DFT results

RaCrS2 (P4/nmm), Se_S defect (6-fold site), 1/16 substitution by HSE06 → total spin moment per cell 32 μ_B, largest atomic spin magnetic moment 3.489 μ_B